DFT results

Formula, Case, Functional, Remark, Net spin on all the As atoms [electrons], Net spin on all the Ga atoms [electrons], Net spin on all the Pt atoms [electrons]
zinc-blende GaAs, "Pt_Ga defect, q = 0, S = 3/2, approximately Td symmetry", r2SCAN on HSE06 geometries, the ground state is unsure, 1.60, 0.47, 0.94